The reaction N (adatom) + As (top layer) → N (top layer) + As (adatom) (an adatom's exchange into the top layer) on clean GaAs(110) (1.35 nm² cell) was studied in RPBE//r2SCAN+rVV10 (remark: not checked against measurements), where its energy of reaction equals -0.71 eV.
The reaction O-H* + MoO2Cl2 → O-MoO2Cl* + HCl at a full inhibitor layer of pinacolborane (bound by HBpin + H* → BC6H12O2* + H2; 2.8 per nm²) on OH-terminated amorphous SiO$_{2}$ (4.1 OH nm⁻²) (supercell area 1.45 nm², p$_{gas}$ = 10 Pa) was studied in transition-state theory on optB88-vdW//r2SCAN+rVV10 (remark: not checked against measurements; one patch of a glass that a learned potential made; the reference layer relaxed to a lower form; the slab has a lower form; with estimated vibrations), where its log10 of the site-normalized net reaction rate in s⁻¹ at 250 °C, with competing channels neglected equals -12.3, its log10 of the site-normalized net reaction rate in s⁻¹ at 400 °C, with competing channels neglected equals -9.6 and its log10 of the site-normalized net reaction rate in s⁻¹ at 550 °C, with competing channels neglected equals -7.8.